First-principles data

Calculations on tetragonal Cd2Hg2ZnS5 in #119 (biaxially strained by -1.5% in the (001) plane) with PET-OMat-S (machine-learned potential) yield a strain-induced change in total energy of 1.809 meV per atom and a ⟨σ_∥⟩ (tension positive) of -0.787 GPa.